DFT results

Task: estimate the r²SCAN + SOC result for Rb2CaTa2O7 (I4/mmm).
Answer: valence spin splitting 0.00 meV, valence spin splitting coefficient α 0.00 eV Å, conduction spin splitting 0.00 meV and conduction spin splitting coefficient α 0.00 eV Å

Q: What does r2SCAN meta-GGA give for TiSnBi (Fddd)?
A: The reflectance (450 nm) is 53 %, the reflectance (550 nm) is 53 %, the reflectance (633 nm) is 57 % and the reflectance (650 nm) is 57 %.